crystal	space group	case	functional	result
BiF3	Pnma	(001) surface, 7.6 Å film	WC	ionisation energy 7.3 eV
Bi3SbTe6	R3m	Hf at the Bi position (site 2 of 3), 1 out of 12	r2SCAN+rVV10	substitutional energy -1.2 eV